Simulation summary

| Formula | Symmetry | Theory | Result |
|---|---|---|---|
| ruthenium tetroxide (RuO4) | C2/c, monoclinic | r2SCAN+rVV10 | splitting of the top two valence bands 0.00 eV |
| Al2RuTa3C | Fd-3m, cubic | r2SCAN | N(EF) 0.29 per eV per atom |
| orthorhombic Fe3B | Pnma | r2SCAN | per-atom electron population of the occupied Fe(3d) states 6.7; occupied Fe 3d band center relative to the Fermi level -2.86 eV; per-atom electron population of the occupied B(2p) states 2.8; occupied B 2p band center relative to the Fermi level -4.53 eV |
| AlZnAu3 | Cmcm, orthorhombic | r2SCAN | unscreened free-carrier plasma energy ħω_p 8.08 eV; plasmonic figure of merit −ε′/ε″ at 633 nm 1.3; total solar absorptance of an opaque surface 21 %; light transmittance τv of a 10 nm layer 25 %; hyperbolic bandwidth 0.00 eV; average interband dielectric loss factor ε″ over the 800–2500 nm band 36 |